aqueous [CeF3(OH)(H2O)2]⁻, roughly octahedral, doublet by ωB97M-V/SMD//B3LYP-D4 with no outer waters → lowest Wiberg bond order from Ce to F 0.65, highest Wiberg bond order from Ce to F 0.67, Wiberg bond order from Ce to hydroxide 0.45, lowest Wiberg bond order from Ce to water 0.16, highest Wiberg bond order from Ce to water 0.17